DFT results

compound; space group; system; functional; remark; result
Mg7PdMo16O32; I-42m; -; r²SCAN+U; -; "calculated density 5.65 g cm⁻³; E_hull (compound itself excluded from the hull) 45 meV/atom"
Mg8Al8AsO8N7; P1; -; r2SCAN meta-GGA; -; high-frequency dielectric constant ε∞ (r2SCAN) 3.85
W3Cr; Fm-3m; (331) surface; r2SCAN meta-GGA; -; WF 4.51 eV
Y3Ni4P4; Immm; (100) surface; r2SCAN meta-GGA; on (100), N next to Ni and Y, H to P; r2SCAN dissociative adsorption energy of NH3 (adjacent fragments) -0.33 eV
In3AlAs4; P-43m; substitutional germanium on the arsenic site; r²SCAN+rVV10, against HSE06's band edges; -; "defect capture barrier Eb (classical) 0.76 eV; acceptor-related emission peak energy 0.70 eV"
Ba4ZnO; Cmcm; -; r2SCAN meta-GGA; -; bulk modulus 13 GPa
Ir31Ge; Pm-3m; no spin; r2SCAN meta-GGA; -; "calculated density 22.02 g cm⁻³; cohesive energy (E_coh) 7.01 eV/atom; DOS(EF) 0.87 per eV per atom"
CaGaGe; P6_3/mmc; (10-14) surface plane; r2SCAN meta-GGA; -; WF 3.85 eV